Calculated properties

With DFT (PBEsol), we obtain for CuNiZn2Ge (P2/m) an enthalpy of formation of -0.15 eV/atom.